Computed values

| Compound | Case | Method | Remark | Result |
|---|---|---|---|---|
| aqueous Sc-N scission with OH⁻ as the etching species (ScF<sub>2</sub>(H<sub>2</sub>O)-NHSc(OH)<sub>2</sub>(H<sub>2</sub>O) cluster for ScN) | 3 further explicit waters, etchant at 1 mol/L, hydrolysis | r2SCAN-D4/SMD//B3LYP-D4 | this method missed its lab check; the metal has fewer neighbors than in many solids, so may react far more easily than its film; the metal may hold too few waters; ωB97M-V's barriers on metals are below measured ones; forms with a further bridge, which can be much lower, were left out | Gibbs energy barrier at 25 °C (largest rise from the reactants or any minimum reached first) 43.4 kJ/mol; log10 of the Eyring rate per bond in s⁻¹ (25 °C, 1 mol/L of etchant) 5.2 |
| hydroxylated MgO(111), with 13.1 bridging OH per nm² | Mg atom (in C5H5MgO3; bonded to C, and to 3 O of the surface) of the adsorbed product of the step O-Mg(C5H5)* + O3 → O-Mg(C5H5O3)* (earlier: MgCp2 binds at O-H and loses Cp as CpH), coverage 1.09 per nm² | PBEsol ΔSCF on r2SCAN+rVV10 geometries | not checked against measurements; the product may have lower forms | core-level Mg 2p3/2 binding-energy shift (relative to Mg bonded to 10 C in gaseous MgCp2) -4.45 eV |